DFT results

Compound & Symmetry & System & Functional & Remark & Result \\
\hline
tetragonal ordered Ta$_{7}$W$_{0.5}$Mo$_{0.5}$ & P4/mmm & neutral tantalum vacancy (site 4 of 5), 32 atoms/cell & r²SCAN & - & density of states within about 0.4 eV of the Fermi energy 1.103 states/eV per atom \\
orthorhombic Cu$_{2}$GeS$_{2}$Se & Imm2 & - & PBEsol & - & density of states within about 0.4 eV of the Fermi energy 0.109 states/eV per atom \\
tetragonal Co$_{4}$PdAl$_{5}$ & P4/mmm & (110) surface, 7.9 Å thick layer & HSE06 & doubtful: it includes the strain energy of another functional's geometry & surface energy σ 2.36 J/m^2 \\
Mn2Fe5Co & I4mm & (100) surface, 7.9 Å film & HSE06 & - & net magnetic moment μ 2.94 μB/atom \\
orthorhombic CaNiAl & Pbcm & (010) surface, 15.0 Å thick layer & HSE06 & doubtful: it includes the strain energy of another functional's geometry & surface energy σ 1.35 J/m^2 \\
tetragonal TiTaMoAl & P4mm & - & HSE06 & doubtful: it includes the strain energy of another functional's geometry & ΔH$_{f}$ -0.34 eV/atom \\
monoclinic HfTi$_{2}$VO$_{8}$ & Cm & neutral titanium vacancy (6-fold site), 36 atoms per supercell, pure elements as reference & PBEsol & - & E$_{f}$ 9.13 eV \\
orthorhombic AgC$_{4}$N$_{3}$ & Ima2 & 2D sheet, 1 ML & HLE16 & - & orientationally averaged effective hole mass (harmonic average) 1.966 m_0 \\
TaNbW6 & Cmmm & neutral C interstitial, 32-atom cell, from the pure elements & HSE06 & doubtful: it includes the strain energy of another functional's geometry & E$_{f}$ 0.90 eV \\
orthorhombic Sr$_{2}$Au$_{2}$Ge$_{3}$ & Cmcm & - & PBEsol & - & atomic volume 22.3 A^3/atom \\
Ga6AlN7 & Cm & neutral N vacancy (site 2 of 7), 28-atom cell, from the pure elements & LDA & doubtful: it includes the strain energy of another functional's geometry & E$_{f}$ 4.28 eV \\
orthorhombic Bi$_{2}$SSe$_{2}$ & Pnma & (001) surface, 17.3 Å thick layer & HSE06 & - & calculated bandgap energy 1.60 eV \\